First-principles data

Task: estimate the PBEsol result for intermetallic AuCu (space group C2/m, no. 12) (remark: doubtful).
Answer: lattice constant a 3.987 Å and lattice constant b 3.987 Å

Task: estimate the PET-OMAD-S (machine-learned potential) result for NbWSi2C4 (space group P3m1).
Answer: elastic constant C44 4.23 GPa and Poisson's ratio (Hill average) 0.416